Within PBEsol, caesium platinide (space group P6<sub>3</sub>/mmc) (remark: doubtful) is found to have a lattice parameter along the a axis of 5.656 Å and an average nearest-neighbour interatomic distance of 3.440 Å.